Computed values

Q: What does PET-OMat-S+D3(BJ) (machine-learned potential) give for stannite Cu2ZnSiTe4 (remark: without LO-TO splitting)?
A: The maximum zone-center phonon frequency (no LO-TO splitting) is 357 cm-1.

Q: What does PBEsol give for Y3Au2In [P4/mmm] (remark: without LO-TO splitting)?
A: The maximum zone-center phonon frequency (no LO-TO splitting) is 168 cm-1.

Task: estimate the LDA result for Ga4PAsSb2 [P-4m2, #115] (cell parameters taken from In4PAsSb2) (remark: without LO-TO splitting).
Answer: maximum zone-center phonon frequency (no LO-TO splitting) 261 cm-1

Q: What does PBEsol give for SiGe4C [P3m1] (at 1.5 GPa) (remark: without LO-TO splitting)?
A: The maximum zone-center phonon frequency (no LO-TO splitting) is 641 cm-1.

Q: What does PET-OMAD-S (machine-learned potential) give for Be2Hg4Se5Te [P3m1, #156] (remark: without LO-TO splitting)?
A: The maximum zone-center phonon frequency (no LO-TO splitting) is 518 cm-1.

Q: What does rVV10 give for Sn7GeAs8Se8 [P2, #3] (at 4 gigapascals) (remark: without LO-TO splitting)?
A: The maximum zone-center phonon frequency (no LO-TO splitting) is 271 cm-1.

Task: estimate the HSE06 result for LaGaSiN [P4/nmm, #129] (remark: without LO-TO splitting).
Answer: maximum zone-center phonon frequency (no LO-TO splitting) 832 cm-1

Task: estimate the PBEsol result for GeSiC [P-3m1, #164] (remark: without LO-TO splitting).
Answer: maximum zone-center phonon frequency (no LO-TO splitting) 910 cm-1

Task: estimate the PBEsol result for TiAgZnCd [P4mm] (remark: without LO-TO splitting).
Answer: maximum zone-center phonon frequency (no LO-TO splitting) 228 cm-1

Task: estimate the PBEsol result for CaRu2GeAs [I4mm, #107] (remark: without LO-TO splitting).
Answer: maximum zone-center phonon frequency (no LO-TO splitting) 287 cm-1

Q: What does PBEsol give for Sn3As2SeS5 [P1, #1] ((010) in-plane biaxial strain of +0.5%) (remark: without LO-TO splitting)?
A: The maximum zone-center phonon frequency (no LO-TO splitting) is 345 cm-1.

Q: What does r2SCAN give for GdOH [P4/nmm, #129] (remark: without LO-TO splitting)?
A: The maximum zone-center phonon frequency (no LO-TO splitting) is 1224 cm-1.

Q: What does PBEsol give for SrGaSb [P3m1] (remark: without LO-TO splitting)?
A: The maximum zone-center phonon frequency (no LO-TO splitting) is 174 cm-1.

Q: What does r2SCAN give for InGa3AlN5 [Imm2] (remark: without LO-TO splitting)?
A: The maximum zone-center phonon frequency (no LO-TO splitting) is 752 cm-1.

Task: estimate the PBEsol result for PbHg4S4Se [R3m, #160] (cell parameters taken from CdHg4S4Se) (remark: without LO-TO splitting).
Answer: maximum zone-center phonon frequency (no LO-TO splitting) 276 cm-1

Q: What does PBEsol give for ZrCu2Ga [P4/mmm, #123] (remark: without LO-TO splitting)?
A: The maximum zone-center phonon frequency (no LO-TO splitting) is 234 cm-1.